Calculated properties

compound, case, theory, remark, result
Ru solute at the CSL-matched Ir(111)‖Ti(0001) interface, "solute on the most compressed Ir site, 1 solute per 1.02 nm², 16:13 surface-cell match, 13.9° rotation, Ti strained 2.7% and 2.7%", DFT-r2SCAN, "not checked against measurements; an idealized interface, with no sites tried inside the Ti; the interface's composition is only metastable; a lower structure may exist", E_seg relative to a substitutional site in bulk Ir (negative if bound) 0.04 eV
Nb at the coincidence interface of Ir(111) with Ti-terminated TiN(111), "substituting on the most compressed Ir site, one solute atom per 1.02 nm², matched at 16:13 surface cells, rotated by 13.9°, TiN strained by 0.8% and 0.8%", DFT-r2SCAN, "not checked against measurements; an idealized interface, with no sites tried inside the TiN", E_seg relative to a substitutional site in bulk Ir (negative if bound) 0.35 eV
palladium at the Σ5 (310)[001] symmetric tilt grain boundary in fcc iridium, "solute swapped for an Ir atom 0.6 Å from the plane of the boundary, one per 0.94 nm² of boundary area", DFT-r2SCAN, this method missed its lab check, E_seg relative to a substitutional site in bulk Ir (negative if bound) -0.10 eV
Co at the coherent Ir(111)/Ru(0001) interface, "solute coverage 1 atom per 0.77 nm², 1:1 coincidence cell, 0° rotation, Ru strained 0.5% and 0.5%", DFT-PBEsol, "not checked against measurements; an idealized interface, with no sites tried inside the Ru", min E_seg vs. substitutional solute in bulk Ir (E_seg < 0: segregation favored) 0.01 eV